{"formula": "hexagonal Hg₂NaO₂I", "sg": "P6₂22", "xc": "r2SCAN", "magnetic moment [μB per atom]": 0.0}
{"formula": "monoclinic TiK₂Se₃", "sg": "C2/c", "xc": "r²SCAN+rVV10", "magnetic moment [μB per atom]": 0.0}